DFT results

Zn3Ga2Se6 (R3), +1% axial strain in the [0001] direction
functional: DFT (PBEsol)
lowest zone-centre optic mode frequency (negative when imaginary): 52.44 cm-1

ordered WSi0.5Ge0.5 (P2/m)
functional: hybrid DFT (HSE06)
lowest zone-centre optic mode frequency (negative when imaginary): -123.4 cm-1

InGaB2N4 (Amm2)
functional: DFT (PBEsol)
lowest zone-centre optic mode frequency (negative when imaginary): 119.1 cm-1

Ca2PdAu (Fm-3m)
functional: SOGGA
lowest zone-centre optic mode frequency (negative when imaginary): 57.90 cm-1

Co4ZrTaSi4 (Cmmm), +0.8% biaxial strain in the (001) plane
functional: DFT (PBEsol)
lowest zone-centre optic mode frequency (negative when imaginary): 103.7 cm-1

ordered GeS0.5Se0.5 (I41/amd), at 2 gigapascals
functional: DFT (PBEsol)
lowest zone-centre optic mode frequency (negative when imaginary): -84.10 cm-1

RbIF (I4/mmm)
functional: DFT (PBEsol)
lowest zone-centre optic mode frequency (negative when imaginary): 38.72 cm-1

Fe2CoIr6 (P-31m), biaxially strained by +4.5% in the (0001) plane, cell otherwise fixed
functional: PET-OMat-S (machine-learned potential)
lowest zone-centre optic mode frequency (negative when imaginary): 61.73 cm-1

LaMgZn2 (Amm2)
functional: hybrid DFT (HSE06)
lowest zone-centre optic mode frequency (negative when imaginary): 97.03 cm-1

Zr3Zn (Pmmm)
functional: hybrid DFT (HSE06)
lowest zone-centre optic mode frequency (negative when imaginary): 107.4 cm-1

Ba2LaTaO6 (I4/m)
functional: DFT (PBEsol)
lowest zone-centre optic mode frequency (negative when imaginary): -51.77 cm-1

Ca3NP (P63/mmc)
functional: PET-MAD-S 1.6 (machine-learned potential)
lowest zone-centre optic mode frequency (negative when imaginary): -42.01 cm-1